Relaxed structures from a DFT study of the reaction AlH3(N(CH3)3)* → AlH3* + N(CH3)3* on Al/Rh-terminated RhAl(110) precovered with 5.9 Cl per nm²

They can include metastable forms and reference structures, such as a clean host or a free molecule. Learned potentials proposed many of the starting structures, and made any amorphous part.

A slab (Al32Cl6Rh32), relaxed in rev-vdW-DF2 with the first 32 atoms held:
70
Lattice="10.3569 0 0 -3.4523 9.7646 0 0 0 27.5" pbc="T T F"
Rh 0.863 1.221 6
Al 3.452 1.221 6
Rh 6.042 1.221 6
Al 8.631 1.221 6
Al 0 3.662 6
Rh 2.589 3.662 6
Al 5.178 3.662 6
Rh 7.768 3.662 6
Rh -0.863 6.103 6
Al 1.726 6.103 6
Rh 4.315 6.103 6
Al 6.905 6.103 6
Al -1.726 8.544 6
Rh 0.863 8.544 6
Al 3.452 8.544 6
Rh 6.042 8.544 6
Al 0 0 8.114
Rh 2.589 0 8.114
Al 5.178 0 8.114
Rh 7.768 0 8.114
Rh -0.863 2.441 8.114
Al 1.726 2.441 8.114
Rh 4.315 2.441 8.114
Al 6.905 2.441 8.114
Al -1.726 4.882 8.114
Rh 0.863 4.882 8.114
Al 3.452 4.882 8.114
Rh 6.042 4.882 8.114
Rh -2.589 7.324 8.114
Al 0 7.324 8.114
Rh 2.589 7.324 8.114
Al 5.179 7.324 8.114
Rh 0.863 1.22 10.198
Al 3.438 1.208 10.235
Rh 6.041 1.221 10.204
Al 8.645 1.234 10.235
Al 5.171 3.649 10.236
Al -0.003 3.669 10.201
Rh 2.583 3.656 10.199
Rh 7.748 3.673 10.229
Rh -0.863 6.103 10.204
Al 1.744 6.102 10.246
Rh 4.315 6.103 10.187
Al 6.887 6.104 10.246
Al -1.723 8.537 10.201
Rh 0.883 8.534 10.229
Al 3.459 8.557 10.236
Rh 6.047 8.55 10.199
Rh 7.752 0.084 12.227
Rh 4.331 2.357 12.226
Rh -0.806 2.487 12.202
Rh 0.892 4.828 12.217
Rh 7.739 7.378 12.216
Rh -0.922 9.719 12.202
Rh 5.916 4.883 12.281
Rh 2.714 7.323 12.281
Al 3.399 4.882 12.379
Al 8.55 4.949 12.361
Al 0.081 7.257 12.361
Al 5.231 7.324 12.379
Al 5.173 0.007 12.477
Al 10.343 0.032 12.477
Al 1.739 2.41 12.478
Al 6.909 2.434 12.478
Cl -0.607 4.324 14.245
Cl -1.118 7.887 14.244
Cl 2.958 2.481 14.429
Cl 6.486 3.629 14.407
Cl 2.144 8.579 14.407
Cl 5.671 9.719 14.429
